Crystal	Case	Functional	Remark	Isotropic part of the ²⁹Si hyperfine tensor [MHz]	²⁹Si anisotropic hyperfine parameter b (with A∥ = a + 2b) [MHz]
c-Si	substitutional Pt impurity (Pt$_\text{Si}$), charge -1, spin 1/2, about C1 symmetry, nucleus: Si with 4 Si at 2.34 to 2.36 Å, 3.86 Å from the atom with the most spin	PBEsol on HSE06 geometries	not the lowest state that a search found; the ground state is unsure; the isotropic part lacks core polarization	-22.1	-2.35